| formula | symmetry | case | theory | remark | result |
|---|---|---|---|---|---|
| CsCl-type nickel monoaluminide | - | Al-site Be | r2SCAN | not checked against measurements | relaxation volume -5.2 Å³; slope of the defect formation energy versus biaxial strain in the (001) plane (tensile positive) 41 meV/%; strain derivative of the defect formation energy under uniaxial tension along [100] 13 meV/% |
| fluorite-type cobalt disilicide | Fm-3m | Co-site Ti paired with a Co-site vacancy, in the most stable geometry along its diffusion pathway | PBEsol | not checked against measurements | relaxation volume 3.8 Å³ |